With HSE, we obtain for Fe_In in bixbyite indium(III) oxide (energetically preferred configuration in each charge state) (remark: the supercell may bias an open shell's anisotropy; not checked against measurements) a min eig(Pij), elastic dipole tensor, q = +1, EF − E_VBM = 0 (positive for expansion) of -12.1 eV, a middle principal elastic dipole moment at charge +1, Fermi level at VBM (sign convention: positive expands the crystal) of -8.2 eV and a highest elastic dipole principal value for the defect with charge +1, Fermi level at the top of the valence band (expansion positive) of -4.3 eV.

With DD-r2SCAN, we obtain for the C_N–O_N complex in aluminum nitride (energetically preferred configuration in each charge state) (remark: the pair may not be bound; not checked against measurements) a min eig(Pij), elastic dipole tensor, q = +2, EF − E_VBM = 0 (positive for expansion) of -2.6 eV, a middle principal elastic dipole moment at charge +2, Fermi level at VBM (sign convention: positive expands the crystal) of 3.4 eV and a highest elastic dipole principal value for the defect with charge +2, Fermi level at the top of the valence band (expansion positive) of 14.7 eV.

Calculations on O on P's site in zinc-blende GaP [F-43m] (in its lowest form at each charge) with r²SCAN (remark: not checked against measurements) yield a lowest principal value of the force dipole tensor at defect charge q = 0 (positive when it dilates the crystal) of -10.3 eV, a P2 (q = 0), elastic dipole tensor eigenvalue with P1 ≤ P2 ≤ P3 (positive for expansion) of -10.3 eV and a maximum eigenvalue of the elastic dipole tensor Pij for q = 0 (positive = expansive) of 0.2 eV.

With r²SCAN, we obtain for Ti on Mg's site in MgO [Fm-3m] (in its lowest form at each charge) (remark: the supercell may bias an open shell's anisotropy; not checked against measurements) a min eig(Pij), elastic dipole tensor, q = +1, EF − E_VBM = 0 (positive for expansion) of 1.1 eV, a middle principal elastic dipole moment at charge +1, Fermi level at VBM (sign convention: positive expands the crystal) of 3.1 eV and a highest elastic dipole principal value for the defect with charge +1, Fermi level at the top of the valence band (expansion positive) of 3.1 eV.

Calculations on a vacancy of Ga in beta-Ga2O3 [C2/m] (in its lowest form at each charge) with HSE (remark: not checked against measurements) yield a min eig(Pij), elastic dipole tensor, q = -3, EF − E_VBM = 0 (positive for expansion) of -5.3 eV, a middle principal elastic dipole moment at charge -3, Fermi level at VBM (sign convention: positive expands the crystal) of 8.4 eV and a highest elastic dipole principal value for the defect with charge -3, Fermi level at the top of the valence band (expansion positive) of 10.2 eV.

With HSE, we obtain for the N_O–H_i complex in m-zirconium dioxide (energetically preferred configuration in each charge state) (remark: not checked against measurements) a min eig(Pij), elastic dipole tensor, q = +2, EF − E_VBM = 0 (positive for expansion) of 0.6 eV, a middle principal elastic dipole moment at charge +2, Fermi level at VBM (sign convention: positive expands the crystal) of 5.3 eV and a highest elastic dipole principal value for the defect with charge +2, Fermi level at the top of the valence band (expansion positive) of 9.6 eV.

Calculations on Mn_Ge in germanium (energetically preferred configuration in each charge state) with r²SCAN yield a lowest principal value of the force dipole tensor at defect charge q = 0 (positive when it dilates the crystal) of -0.9 eV, a P2 (q = 0), elastic dipole tensor eigenvalue with P1 ≤ P2 ≤ P3 (positive for expansion) of -0.9 eV and a maximum eigenvalue of the elastic dipole tensor Pij for q = 0 (positive = expansive) of 5.3 eV.

Calculations on the Cu_Zn–Vac_Zn complex in zinc(II) oxide (at the lowest point of the migration energy curve) with r²SCAN (remark: a rival form or path lies close; the supercell may bias an open shell's anisotropy; not checked against measurements) yield a min eig(Pij), elastic dipole tensor, q = -2, EF − E_VBM = 0 (positive for expansion) of -2.1 eV, a middle principal elastic dipole moment at charge -2, Fermi level at VBM (sign convention: positive expands the crystal) of -0.1 eV and a highest elastic dipole principal value for the defect with charge -2, Fermi level at the top of the valence band (expansion positive) of 0.8 eV.

With HSE, we obtain for Vac_Zr in monoclinic HZO [Pc, monoclinic] (alloy with ordered site occupancies, energetically preferred defect structure taken separately for each charge) (remark: not checked against measurements) a min eig(Pij), elastic dipole tensor, q = -4, EF − E_VBM = 0 (positive for expansion) of 4.3 eV, a middle principal elastic dipole moment at charge -4, Fermi level at VBM (sign convention: positive expands the crystal) of 19.3 eV and a highest elastic dipole principal value for the defect with charge -4, Fermi level at the top of the valence band (expansion positive) of 19.8 eV.

Calculations on Sn_Si in C54 titanium disilicide [Fddd, orthorhombic] with GGA-PBEsol (remark: not checked against measurements) yield a lowest principal value of the force dipole tensor (positive when it dilates the crystal) of 8.4 eV, an intermediate eigenvalue of the elastic dipole tensor (positive for lattice expansion) of 10.0 eV and a largest principal value of the elastic dipole tensor (positive for lattice expansion) of 10.3 eV.

Calculations on the N_O–H_i complex in polar orthorhombic hafnia [Pca2_1, orthorhombic] (energetically preferred configuration in each charge state) with DD-r2SCAN (remark: not checked against measurements) yield a min eig(Pij), elastic dipole tensor, q = -2, EF − E_VBM = 0 (positive for expansion) of 1.9 eV, a middle principal elastic dipole moment at charge -2, Fermi level at VBM (sign convention: positive expands the crystal) of 11.0 eV and a highest elastic dipole principal value for the defect with charge -2, Fermi level at the top of the valence band (expansion positive) of 16.6 eV.

Calculations on Pt on Si's site in α-quartz SiO2 [P3221] (in its lowest form at each charge) with HSEsol (remark: the supercell may bias an open shell's anisotropy; not checked against measurements) yield a lowest principal value of the force dipole tensor at defect charge q = 0 (positive when it dilates the crystal) of -0.8 eV, a P2 (q = 0), elastic dipole tensor eigenvalue with P1 ≤ P2 ≤ P3 (positive for expansion) of 4.2 eV and a maximum eigenvalue of the elastic dipole tensor Pij for q = 0 (positive = expansive) of 13.8 eV.

Calculations on the Sn_Si–C_i complex in silicon (energetically preferred configuration in each charge state) with HSE yield a min eig(Pij), elastic dipole tensor, q = -1, EF − E_VBM = 0 (positive for expansion) of 1.3 eV, a middle principal elastic dipole moment at charge -1, Fermi level at VBM (sign convention: positive expands the crystal) of 9.6 eV and a highest elastic dipole principal value for the defect with charge -1, Fermi level at the top of the valence band (expansion positive) of 22.1 eV.

With r²SCAN, we obtain for Co_i in gallium(III) nitride (energetically preferred configuration in each charge state) (remark: not checked against measurements) a min eig(Pij), elastic dipole tensor, q = +2, EF − E_VBM = 0 (positive for expansion) of 9.5 eV, a middle principal elastic dipole moment at charge +2, Fermi level at VBM (sign convention: positive expands the crystal) of 17.4 eV and a highest elastic dipole principal value for the defect with charge +2, Fermi level at the top of the valence band (expansion positive) of 17.4 eV.

Calculations on the C_Al–C_Al complex in corundum (aluminum oxide) (energetically preferred configuration in each charge state) with DD-r2SCAN (remark: the supercell may bias an open shell's anisotropy; not checked against measurements) yield a min eig(Pij), elastic dipole tensor, q = +3, EF − E_VBM = 0 (positive for expansion) of -11.9 eV, a middle principal elastic dipole moment at charge +3, Fermi level at VBM (sign convention: positive expands the crystal) of -5.8 eV and a highest elastic dipole principal value for the defect with charge +3, Fermi level at the top of the valence band (expansion positive) of 38.7 eV.

Calculations on Ge_i in 4H-silicon carbide [P6_3mc, hexagonal] (at the lowest point of the migration energy curve) with HSE (remark: a rival form or path lies close; not checked against measurements) yield a min eig(Pij), elastic dipole tensor, q = +2, EF − E_VBM = 0 (positive for expansion) of 19.9 eV, a middle principal elastic dipole moment at charge +2, Fermi level at VBM (sign convention: positive expands the crystal) of 20.3 eV and a highest elastic dipole principal value for the defect with charge +2, Fermi level at the top of the valence band (expansion positive) of 22.2 eV.

Calculations on P_i in gallium(III) arsenide (at the lowest point of the migration energy curve) with GGA-PBEsol (remark: the same calculation in r2SCAN missed its lab check) yield a min eig(Pij), elastic dipole tensor, q = -1, EF − E_VBM = 0 (positive for expansion) of 5.8 eV, a middle principal elastic dipole moment at charge -1, Fermi level at VBM (sign convention: positive expands the crystal) of 9.0 eV and a highest elastic dipole principal value for the defect with charge -1, Fermi level at the top of the valence band (expansion positive) of 13.9 eV.

With HSE, we obtain for the Al_Ti–N_O complex in anatase titania [I4_1/amd, tetragonal] (energetically preferred configuration in each charge state) (remark: not checked against measurements) a min eig(Pij), elastic dipole tensor, q = +4, EF − E_VBM = 0 (positive for expansion) of 15.7 eV, a middle principal elastic dipole moment at charge +4, Fermi level at VBM (sign convention: positive expands the crystal) of 22.3 eV and a highest elastic dipole principal value for the defect with charge +4, Fermi level at the top of the valence band (expansion positive) of 28.8 eV.

With r²SCAN, we obtain for the Vac_Ge–F_i complex in zinc-blende SiGe [F-43m, cubic] (alloy with ordered site occupancies, energetically preferred defect structure taken separately for each charge) (remark: not checked against measurements) a min eig(Pij), elastic dipole tensor, q = -2, EF − E_VBM = 0 (positive for expansion) of -7.6 eV, a middle principal elastic dipole moment at charge -2, Fermi level at VBM (sign convention: positive expands the crystal) of -0.8 eV and a highest elastic dipole principal value for the defect with charge -2, Fermi level at the top of the valence band (expansion positive) of 4.1 eV.

Calculations on interstitial C in HfSiO4 [I41/amd] (in the lowest form on its migration path) with HSE (remark: a rival form or path lies close; not checked against measurements) yield a min eig(Pij), elastic dipole tensor, q = -2, EF − E_VBM = 0 (positive for expansion) of 11.0 eV, a middle principal elastic dipole moment at charge -2, Fermi level at VBM (sign convention: positive expands the crystal) of 15.2 eV and a highest elastic dipole principal value for the defect with charge -2, Fermi level at the top of the valence band (expansion positive) of 23.1 eV.

With HSE, we obtain for the Ge_La–H_i complex in hexagonal lanthana (energetically preferred configuration in each charge state) (remark: not checked against measurements) a min eig(Pij), elastic dipole tensor, q = +2, EF − E_VBM = 0 (positive for expansion) of -5.5 eV, a middle principal elastic dipole moment at charge +2, Fermi level at VBM (sign convention: positive expands the crystal) of -3.0 eV and a highest elastic dipole principal value for the defect with charge +2, Fermi level at the top of the valence band (expansion positive) of 8.8 eV.

With HSEsol, we obtain for Zn on Ga's site in InGaZnO4 [P2/m] (with its cations ordered, in its lowest form at each charge) (remark: the supercell may bias an open shell's anisotropy; not checked against measurements) a lowest principal value of the force dipole tensor at defect charge q = 0 (positive when it dilates the crystal) of 1.7 eV, a P2 (q = 0), elastic dipole tensor eigenvalue with P1 ≤ P2 ≤ P3 (positive for expansion) of 3.7 eV and a maximum eigenvalue of the elastic dipole tensor Pij for q = 0 (positive = expansive) of 5.0 eV.

Calculations on F_i in rutile stannic oxide (at the lowest point of the migration energy curve) with GGA-PBEsol (remark: a rival form or path lies close; not checked against measurements) yield a min eig(Pij), elastic dipole tensor, q = +1, EF − E_VBM = 0 (positive for expansion) of 5.4 eV, a middle principal elastic dipole moment at charge +1, Fermi level at VBM (sign convention: positive expands the crystal) of 5.8 eV and a highest elastic dipole principal value for the defect with charge +1, Fermi level at the top of the valence band (expansion positive) of 14.7 eV.

Calculations on the O_N–Vac_Si complex in orthorhombic disilicon dinitride oxide [Cmc2_1, orthorhombic] (energetically preferred configuration in each charge state) with r²SCAN (remark: the supercell may bias an open shell's anisotropy; not checked against measurements) yield a lowest principal value of the force dipole tensor at defect charge q = 0 (positive when it dilates the crystal) of -30.9 eV, a P2 (q = 0), elastic dipole tensor eigenvalue with P1 ≤ P2 ≤ P3 (positive for expansion) of -4.2 eV and a maximum eigenvalue of the elastic dipole tensor Pij for q = 0 (positive = expansive) of 4.8 eV.

Calculations on Sc_Co in B20 cobalt monosilicide with GGA-PBEsol (remark: not checked against measurements) yield a lowest principal value of the force dipole tensor (positive when it dilates the crystal) of 17.9 eV, an intermediate eigenvalue of the elastic dipole tensor (positive for lattice expansion) of 17.9 eV and a largest principal value of the elastic dipole tensor (positive for lattice expansion) of 23.3 eV.

Calculations on Si on N's site next to interstitial O in beta-Si3N4 [P63/m] (in its lowest form at each charge) with DD-r2SCAN (remark: not checked against measurements) yield a min eig(Pij), elastic dipole tensor, q = -1, EF − E_VBM = 0 (positive for expansion) of 21.2 eV, a middle principal elastic dipole moment at charge -1, Fermi level at VBM (sign convention: positive expands the crystal) of 24.4 eV and a highest elastic dipole principal value for the defect with charge -1, Fermi level at the top of the valence band (expansion positive) of 36.1 eV.

Calculations on Zr_Ti in alpha-titanium [P6_3/mmc, hexagonal] with RPBE (remark: the same calculation in PBEsol missed its lab check) yield a lowest principal value of the force dipole tensor (positive when it dilates the crystal) of 4.0 eV, an intermediate eigenvalue of the elastic dipole tensor (positive for lattice expansion) of 4.1 eV and a largest principal value of the elastic dipole tensor (positive for lattice expansion) of 4.1 eV.